First-principles data

Within GLLB-SC, Zn2BaP2 in P-3m1, #164 is found to have an orientationally averaged effective hole mass (harmonic average) of 0.242 m0.
Within vdW-DF, PoSe2 in C2/m, #12 is found to have an orientationally averaged effective hole mass (harmonic average) of 0.286 m0, a G_Hill of 10.94 GPa, a Hill-averaged Young's modulus of 27.31 GPa and a νH of 0.248.